DFT results

| Compound | Space group | System | Method | Remark | Result |
|---|---|---|---|---|---|
| organosilicate glass (SiCOH) with CH2 as a quarter of its bridges (modelled as Si32C16O48H32) | - | reaction Si-C + HBr → Si-Br + H-C of one molecule with one Si-C bond, at one 1.85 Å bond picked as typical, with the attacked Si bonded to 2 O and 2 C, and the leaving C to 2 H and 2 Si at angles of 110°, 110° and 111° to the bond | PBE0-D3(BJ) on r2SCAN+rVV10 geometries | barely checked against measurements; the glass is a bond-switching model; probably about 0.2 eV too low, to judge by coupled cluster on molecules | reaction barrier measured from the free molecule and the empty glass 1.37 eV; reaction barrier measured from the molecule's most stable state beside the bond 1.94 eV |
| non-crystalline In-Ga oxide of metal composition In:Ga = 1:1 | - | O atom (bonded to 1 In and 2 Ga; 3.22 Å from the defect) at an O vacancy with one H 2.1 Å away (charge -1; as H on metal; the missing O was bonded to 3 Ga; the metals nearest to the vacant site are Ga at 1.7 Å, In at 1.7 Å, Ga at 2.7 Å, Ga at 3.3 Å and Ga at 3.4 Å) | r2SCAN | not checked against measurements; a learned potential made the glass; metals trap two of the electrons, and in HSE06 such forms are almost never as stable as charge +1; includes a lasting rearrangement of the glass; without the cell's charged background, about 0.2 eV higher per unit of positive charge; with the core hole its sign may differ | O 1s binding energy shift in the initial-state approximation, relative to the O mean in the pristine film 0.10 eV; initial-state contribution to the O 1s binding energy shift, referenced to the same atom with no defect present -0.05 eV |
| HfZrO₄ | Pc | Y substitutional on Zr, polar orthorhombic phase, Hf and Zr in alternate (001) planes, charge 0, spin 1/2, about C1 symmetry, nucleus: Y with 7 O at 2.15 to 2.38 Å, part of the defect, 2.38 Å from the atom with the most spin | DD-PBE0 on HSE06 geometries | a lower, rearranged state exists; the isotropic part lacks core polarization | isotropic hyperfine constant a of yttrium-89 1.09 MHz; axial component b of the ⁸⁹Y hyperfine tensor (where A∥ = a + 2b) -0.55 MHz |
| MgO | Fm-3m | B on Mg's site next to F on O's site, charge +1, spin 1/2, about Cs symmetry, nucleus: O with 6 Mg at 2.04 to 2.13 Å, 4.19 Å from the atom with the most spin, mean of 2 alike | PBEsol on HSE06 geometries | - | isotropic hyperfine interaction with the oxygen-17 nucleus -10.5 MHz; ¹⁷O anisotropic hfi parameter (A∥ − a)/2 -0.37 MHz; ¹⁷O C_Q -0.23 MHz; integrated spin magnetization in the atom's Voronoi volume 0.004 electrons |